Simulation summary

Q: What does DFT-PBEsol give for Rb2Fr2Se in #166?
A: The calculated density is 3.49 g/cm^3, the decomposition energy (negative if stable) is 65 meV/atom and the Fermi-level density of states is 0.53 per eV per atom.